DFT results

ordered W0.5Mo0.5Te2 (Cm), two-dimensional (2D) nanosheet, 2 layers / LDA (remark: doubtful) / ionization potential: 4.88 eV
ordered Sn0.625Si0.25Ge0.125 (I-42m) / PBE / density of states within about 0.4 eV of the Fermi level: 0.051 states/eV per atom
α-Sn (Fd-3m), (111) surface, 15.1 Å film, hydrogen-capped / PBE+D3(BJ) / work function: 4.51 eV
hafnium niobium nitride HfNbN2 (P-3m1) / PET-OMat-S (machine-learned potential) / elastic constant C44: 131.1 GPa / Poisson's ratio (Hill average): 0.275 / longitudinal speed of sound in a polycrystal: 6.669 km/s / transverse speed of sound in a polycrystal: 3.718 km/s / elastic Debye temperature: 549.6 K